Computed values

At the DFT-r2SCAN level, an O atom (bonded to 1 In and 2 Ga; 2.53 Å from the defect) at an O vacancy holding one H (charge -1; as H on metal; the missing O was bonded to 1 In and 3 Ga; nearest metals Ga at 1.5 Å, Ga at 2.1 Å, Ga at 2.1 Å, In at 2.3 Å and In at 3.5 Å) in a-In-Ga-O (cation ratio In:Ga = 1:5) (remark: such values missed their lab check; a learned potential made the glass; metals trap two of the electrons, and in HSE06 such forms are almost never as stable as charge +1) shows a quadrupole coupling C_Q of ¹⁷O of 4.57 MHz and a field-gradient asymmetry η of 0.59.
According to HISS, C(i) in β-Si3N4 (net spin 1 μB at charge +1 and 2 μB at charge 0, in a metastable form at charge 0) has a mass-weighted displacement ΔQ between the charge states (+1/0) of 3.69 amu^½ Å and a largest displacement of an atom between the charge states (+1/0) of 0.62 Å.
According to RPBE//rev-vdW-DF2, Ru adatom bearing a cyclic CCHCHCHCHCH ligand on Ru(10-15) (remark: the same calculation in rev-vdW-DF2 missed its lab check) has a formation energy (against Ru(s), CH4(g) and H2(g)) of 6.90 eV.
According to scalar-relativistic LDA, a free pair of neutral carbon and aluminum atoms (lowest electronic state found, classical scattering by the repulsive part of the potential, by centre-of-mass energy) (remark: not checked against measurements) has a momentum-transfer cross section (at 100 eV) of 1.72 Å², a momentum-transfer cross section (at 300 eV) of 0.857 Å², a momentum-transfer cross section (at 1000 eV) of 0.356 Å² and a momentum-transfer cross section (at 3000 eV) of 0.126 Å².
According to RPBE, (30-34)[1-210] STGB in hcp Os (remark: the same calculation in r2SCAN missed its lab check) has a grain boundary energy of 2.150 J/m².
At the optB88-vdW//rev-vdW-DF2 level, splitting of Mo(C2H5)Cl3* into co-products MoCl3* and C2H5* on the (110) face of molybdenum (remark: the same calculation in rev-vdW-DF2 missed its lab check; a bond is so stretched that an adsorbate may be little more than its pieces; only an estimate, as no saddle converged; the top lies below the separated reactants or products) shows an activation barrier from the adsorbed reactant of 0.16 eV.
According to scalar-relativistic PBE0, a free pair of neutral lithium and silicon atoms (lowest electronic state found, relative to the separate atoms) (remark: not checked against measurements) has an interaction energy (0.05 Å apart) of 8691.6 eV, an interaction energy (0.07 Å apart) of 5573.3 eV, an interaction energy (0.1 Å apart) of 3339.4 eV, an interaction energy (0.125 Å apart) of 2353.4 eV, an interaction energy (0.15 Å apart) of 1735.8 eV and an interaction energy (0.2 Å apart) of 1044.6 eV.
According to RPBE on r2SCAN geometries, Ru(Ti) in cubic TiC (Fm-3m, #225) (rich limits set by the pure elements or spontaneous vacancies, ignoring other compounds) (remark: not checked against measurements) has a solution energy (Ti-rich, Ru from bulk Ru) of 1.83 eV and a solution energy (C-rich, Ru from bulk Ru) of 1.33 eV.